r²SCAN run on intermetallic TaRh5Ga4 (P4/mmm, tetragonal) finished: plasma energy = 4.44 eV, Fermi-surface rms average of v_F = 5.60 ×10⁵ m/s, electrical resistivity times electron MFP = 16.1 ×10⁻¹⁶ Ω m², minimum plasma frequency = 3.88 eV, plasma frequency along the direction where it is highest = 4.70 eV, product of bulk resistivity and mean free path (ρ_0λ) along the optimal axis = 14.3 ×10⁻¹⁶ Ω m²
r²SCAN run on intermetallic Sr3Pd7Al2 (R-3m, rhombohedral) finished: plasma energy = 3.46 eV, Fermi-surface rms average of v_F = 5.04 ×10⁵ m/s, electrical resistivity times electron MFP = 22.1 ×10⁻¹⁶ Ω m², minimum plasma frequency = 2.91 eV, plasma frequency along the direction where it is highest = 4.37 eV, product of bulk resistivity and mean free path (ρ_0λ) along the optimal axis = 14.9 ×10⁻¹⁶ Ω m²
r²SCAN run on intermetallic Sr2AgIn3Ga4 (P-4m2, tetragonal) finished: plasma energy = 4.18 eV, Fermi-surface rms average of v_F = 7.42 ×10⁵ m/s, electrical resistivity times electron MFP = 22.1 ×10⁻¹⁶ Ω m², minimum plasma frequency = 2.59 eV, plasma frequency along the direction where it is highest = 4.78 eV, product of bulk resistivity and mean free path (ρ_0λ) along the optimal axis = 17.4 ×10⁻¹⁶ Ω m²
r²SCAN run on titanium nickel germanide TiNi5Ge (P4/mmm, tetragonal) finished: plasma energy = 2.60 eV, Fermi-surface rms average of v_F = 4.10 ×10⁵ m/s, electrical resistivity times electron MFP = 34.3 ×10⁻¹⁶ Ω m², minimum plasma frequency = 2.50 eV, plasma frequency along the direction where it is highest = 2.65 eV, product of bulk resistivity and mean free path (ρ_0λ) along the optimal axis = 34.1 ×10⁻¹⁶ Ω m²
r²SCAN+rVV10 run on La6GeAs2Te3 (C2/m, monoclinic) finished: plasma energy = 3.32 eV, Fermi-surface rms average of v_F = 6.05 ×10⁵ m/s, electrical resistivity times electron MFP = 27.7 ×10⁻¹⁶ Ω m², minimum plasma frequency = 3.05 eV, plasma frequency along the direction where it is highest = 3.49 eV, product of bulk resistivity and mean free path (ρ_0λ) along the optimal axis = 25.5 ×10⁻¹⁶ Ω m²
r²SCAN run on Mg3Ni7B2 (R-3m) finished: plasma energy = 3.19 eV, Fermi-surface rms average of v_F = 3.27 ×10⁵ m/s, electrical resistivity times electron MFP = 18.1 ×10⁻¹⁶ Ω m², minimum plasma frequency = 2.91 eV, plasma frequency along the direction where it is highest = 3.68 eV, product of bulk resistivity and mean free path (ρ_0λ) along the optimal axis = 14.4 ×10⁻¹⁶ Ω m²
r²SCAN run on hafnium rhodium telluride Hf6RhTe2 (P-62m, hexagonal) finished: plasma energy = 3.48 eV, Fermi-surface rms average of v_F = 4.45 ×10⁵ m/s, electrical resistivity times electron MFP = 18.3 ×10⁻¹⁶ Ω m², minimum plasma frequency = 1.61 eV, plasma frequency along the direction where it is highest = 5.59 eV, product of bulk resistivity and mean free path (ρ_0λ) along the optimal axis = 7.17 ×10⁻¹⁶ Ω m²
r²SCAN run on holmium cobalt boride HoCo3B2 (P6/mmm, hexagonal) finished: plasma energy = 3.03 eV, Fermi-surface rms average of v_F = 3.36 ×10⁵ m/s, electrical resistivity times electron MFP = 19.9 ×10⁻¹⁶ Ω m², minimum plasma frequency = 1.96 eV, plasma frequency along the direction where it is highest = 4.46 eV, product of bulk resistivity and mean free path (ρ_0λ) along the optimal axis = 9.46 ×10⁻¹⁶ Ω m²
r²SCAN run on intermetallic TaAl (P21/m, monoclinic) finished: plasma energy = 4.30 eV, Fermi-surface rms average of v_F = 4.99 ×10⁵ m/s, electrical resistivity times electron MFP = 14.6 ×10⁻¹⁶ Ω m², minimum plasma frequency = 3.53 eV, plasma frequency along the direction where it is highest = 4.70 eV, product of bulk resistivity and mean free path (ρ_0λ) along the optimal axis = 12.6 ×10⁻¹⁶ Ω m²
r²SCAN run on Y4PNSe2 (P2/m) finished: plasma energy = 3.45 eV, Fermi-surface rms average of v_F = 5.55 ×10⁵ m/s, electrical resistivity times electron MFP = 24.1 ×10⁻¹⁶ Ω m², minimum plasma frequency = 2.74 eV, plasma frequency along the direction where it is highest = 3.93 eV, product of bulk resistivity and mean free path (ρ_0λ) along the optimal axis = 19.2 ×10⁻¹⁶ Ω m²
r²SCAN run on intermetallic Y6Rh2In (Immm, orthorhombic) finished: plasma energy = 1.50 eV, Fermi-surface rms average of v_F = 1.79 ×10⁵ m/s, electrical resistivity times electron MFP = 43.2 ×10⁻¹⁶ Ω m², minimum plasma frequency = 1.30 eV, plasma frequency along the direction where it is highest = 1.75 eV, product of bulk resistivity and mean free path (ρ_0λ) along the optimal axis = 31.2 ×10⁻¹⁶ Ω m²
r²SCAN run on calcium platinum germanide Ca3Pt2Ge2 (Pbcm, orthorhombic) finished: plasma energy = 2.33 eV, Fermi-surface rms average of v_F = 3.48 ×10⁵ m/s, electrical resistivity times electron MFP = 34.6 ×10⁻¹⁶ Ω m², minimum plasma frequency = 1.20 eV, plasma frequency along the direction where it is highest = 3.40 eV, product of bulk resistivity and mean free path (ρ_0λ) along the optimal axis = 18.8 ×10⁻¹⁶ Ω m²
r²SCAN run on intermetallic Y3Ni4 (Immm, orthorhombic) finished: plasma energy = 3.15 eV, Fermi-surface rms average of v_F = 3.07 ×10⁵ m/s, electrical resistivity times electron MFP = 17.1 ×10⁻¹⁶ Ω m², minimum plasma frequency = 1.89 eV, plasma frequency along the direction where it is highest = 3.93 eV, product of bulk resistivity and mean free path (ρ_0λ) along the optimal axis = 12.6 ×10⁻¹⁶ Ω m²
r²SCAN run on yttrium nickel germanide Y2NiGe3 (Pmm2, orthorhombic) finished: plasma energy = 3.45 eV, Fermi-surface rms average of v_F = 4.66 ×10⁵ m/s, electrical resistivity times electron MFP = 20.5 ×10⁻¹⁶ Ω m², minimum plasma frequency = 2.93 eV, plasma frequency along the direction where it is highest = 3.92 eV, product of bulk resistivity and mean free path (ρ_0λ) along the optimal axis = 17.2 ×10⁻¹⁶ Ω m²
r²SCAN run on cobalt nickel germanide CoNi15Ge4 (P4/mmm, tetragonal) finished: plasma energy = 2.09 eV, Fermi-surface rms average of v_F = 1.83 ×10⁵ m/s, electrical resistivity times electron MFP = 26.1 ×10⁻¹⁶ Ω m², minimum plasma frequency = 1.49 eV, plasma frequency along the direction where it is highest = 2.34 eV, product of bulk resistivity and mean free path (ρ_0λ) along the optimal axis = 21.1 ×10⁻¹⁶ Ω m²
r²SCAN run on intermetallic RhPt6Ga (Fmmm, orthorhombic) finished: plasma energy = 4.62 eV, Fermi-surface rms average of v_F = 3.29 ×10⁵ m/s, electrical resistivity times electron MFP = 8.58 ×10⁻¹⁶ Ω m², minimum plasma frequency = 4.05 eV, plasma frequency along the direction where it is highest = 4.99 eV, product of bulk resistivity and mean free path (ρ_0λ) along the optimal axis = 7.81 ×10⁻¹⁶ Ω m²
r²SCAN run on MgHfNiCu (F-43m) finished: plasma energy = 5.29 eV, Fermi-surface rms average of v_F = 5.11 ×10⁵ m/s, electrical resistivity times electron MFP = 9.36 ×10⁻¹⁶ Ω m²
r²SCAN run on calcium iridium silicide CaIr3Si2 (Imma, orthorhombic) finished: plasma energy = 4.43 eV, Fermi-surface rms average of v_F = 6.33 ×10⁵ m/s, electrical resistivity times electron MFP = 17.5 ×10⁻¹⁶ Ω m², minimum plasma frequency = 2.38 eV, plasma frequency along the direction where it is highest = 6.82 eV, product of bulk resistivity and mean free path (ρ_0λ) along the optimal axis = 8.11 ×10⁻¹⁶ Ω m²
r²SCAN run on La2BeSiN (P21/m, monoclinic) finished: plasma energy = 2.26 eV, Fermi-surface rms average of v_F = 2.67 ×10⁵ m/s, electrical resistivity times electron MFP = 28.2 ×10⁻¹⁶ Ω m², minimum plasma frequency = 1.32 eV, plasma frequency along the direction where it is highest = 3.11 eV, product of bulk resistivity and mean free path (ρ_0λ) along the optimal axis = 15.0 ×10⁻¹⁶ Ω m²
r²SCAN run on InGa2Sn2 (I4/mmm) finished: plasma energy = 5.96 eV, Fermi-surface rms average of v_F = 9.89 ×10⁵ m/s, electrical resistivity times electron MFP = 14.8 ×10⁻¹⁶ Ω m², minimum plasma frequency = 4.11 eV, plasma frequency along the direction where it is highest = 6.69 eV, product of bulk resistivity and mean free path (ρ_0λ) along the optimal axis = 12.2 ×10⁻¹⁶ Ω m²
r²SCAN run on intermetallic Sr2Au3In2 (Cmcm, orthorhombic) finished: plasma energy = 3.52 eV, Fermi-surface rms average of v_F = 5.66 ×10⁵ m/s, electrical resistivity times electron MFP = 24.7 ×10⁻¹⁶ Ω m², minimum plasma frequency = 3.14 eV, plasma frequency along the direction where it is highest = 3.94 eV, product of bulk resistivity and mean free path (ρ_0λ) along the optimal axis = 19.9 ×10⁻¹⁶ Ω m²
r²SCAN run on Ca3MgPt8 (R3m) finished: plasma energy = 4.18 eV, Fermi-surface rms average of v_F = 4.46 ×10⁵ m/s, electrical resistivity times electron MFP = 13.5 ×10⁻¹⁶ Ω m², minimum plasma frequency = 4.07 eV, plasma frequency along the direction where it is highest = 4.23 eV, product of bulk resistivity and mean free path (ρ_0λ) along the optimal axis = 13.3 ×10⁻¹⁶ Ω m²
r²SCAN run on intermetallic NbCo8 (I4/mmm, tetragonal) finished: plasma energy = 3.87 eV, Fermi-surface rms average of v_F = 2.88 ×10⁵ m/s, electrical resistivity times electron MFP = 10.8 ×10⁻¹⁶ Ω m², minimum plasma frequency = 3.49 eV, plasma frequency along the direction where it is highest = 4.53 eV, product of bulk resistivity and mean free path (ρ_0λ) along the optimal axis = 7.91 ×10⁻¹⁶ Ω m²
r²SCAN run on intermetallic CaPt2Al3 (C2/m, monoclinic) finished: plasma energy = 3.93 eV, Fermi-surface rms average of v_F = 5.30 ×10⁵ m/s, electrical resistivity times electron MFP = 18.4 ×10⁻¹⁶ Ω m², minimum plasma frequency = 2.99 eV, plasma frequency along the direction where it is highest = 4.98 eV, product of bulk resistivity and mean free path (ρ_0λ) along the optimal axis = 12.2 ×10⁻¹⁶ Ω m²
r²SCAN run on intermetallic ScPtCu2 (I4/mmm, tetragonal) finished: plasma energy = 5.26 eV, Fermi-surface rms average of v_F = 6.11 ×10⁵ m/s, electrical resistivity times electron MFP = 12.0 ×10⁻¹⁶ Ω m², minimum plasma frequency = 4.77 eV, plasma frequency along the direction where it is highest = 5.49 eV, product of bulk resistivity and mean free path (ρ_0λ) along the optimal axis = 11.0 ×10⁻¹⁶ Ω m²
r²SCAN run on intermetallic Zr2Ti5Co2Pd (P4/mbm, tetragonal) finished: plasma energy = 2.62 eV, Fermi-surface rms average of v_F = 2.01 ×10⁵ m/s, electrical resistivity times electron MFP = 16.4 ×10⁻¹⁶ Ω m², minimum plasma frequency = 1.83 eV, plasma frequency along the direction where it is highest = 3.72 eV, product of bulk resistivity and mean free path (ρ_0λ) along the optimal axis = 8.84 ×10⁻¹⁶ Ω m²
r²SCAN run on calcium nickel indium silicide Ca3NiIn3Si2 (P-62m, hexagonal) finished: plasma energy = 3.20 eV, Fermi-surface rms average of v_F = 5.66 ×10⁵ m/s, electrical resistivity times electron MFP = 29.2 ×10⁻¹⁶ Ω m², minimum plasma frequency = 3.14 eV, plasma frequency along the direction where it is highest = 3.31 eV, product of bulk resistivity and mean free path (ρ_0λ) along the optimal axis = 24.5 ×10⁻¹⁶ Ω m²
r²SCAN run on intermetallic CaIr2In9 (P6/mmm, hexagonal) finished: plasma energy = 3.20 eV, Fermi-surface rms average of v_F = 5.49 ×10⁵ m/s, electrical resistivity times electron MFP = 30.4 ×10⁻¹⁶ Ω m², minimum plasma frequency = 3.01 eV, plasma frequency along the direction where it is highest = 3.54 eV, product of bulk resistivity and mean free path (ρ_0λ) along the optimal axis = 25.9 ×10⁻¹⁶ Ω m²
r²SCAN run on intermetallic Ru2CrAl (P4/mmm, tetragonal) finished: plasma energy = 3.59 eV, Fermi-surface rms average of v_F = 3.94 ×10⁵ m/s, electrical resistivity times electron MFP = 17.4 ×10⁻¹⁶ Ω m², minimum plasma frequency = 1.08 eV, plasma frequency along the direction where it is highest = 4.33 eV, product of bulk resistivity and mean free path (ρ_0λ) along the optimal axis = 11.9 ×10⁻¹⁶ Ω m²
r²SCAN run on Ag4SF4 (C2/m, monoclinic) finished: plasma energy = 2.33 eV, Fermi-surface rms average of v_F = 2.76 ×10⁵ m/s, electrical resistivity times electron MFP = 27.6 ×10⁻¹⁶ Ω m², minimum plasma frequency = 1.21 eV, plasma frequency along the direction where it is highest = 3.48 eV, product of bulk resistivity and mean free path (ρ_0λ) along the optimal axis = 13.8 ×10⁻¹⁶ Ω m²
r²SCAN run on intermetallic La6CoIr2Pt (R3, rhombohedral) finished: plasma energy = 2.39 eV, Fermi-surface rms average of v_F = 2.99 ×10⁵ m/s, electrical resistivity times electron MFP = 27.9 ×10⁻¹⁶ Ω m², minimum plasma frequency = 2.33 eV, plasma frequency along the direction where it is highest = 2.50 eV, product of bulk resistivity and mean free path (ρ_0λ) along the optimal axis = 26.4 ×10⁻¹⁶ Ω m²
r²SCAN run on intermetallic Nb2Ru (P-3m1, trigonal) finished: plasma energy = 5.04 eV, Fermi-surface rms average of v_F = 6.03 ×10⁵ m/s, electrical resistivity times electron MFP = 12.3 ×10⁻¹⁶ Ω m², minimum plasma frequency = 4.81 eV, plasma frequency along the direction where it is highest = 5.46 eV, product of bulk resistivity and mean free path (ρ_0λ) along the optimal axis = 10.0 ×10⁻¹⁶ Ω m²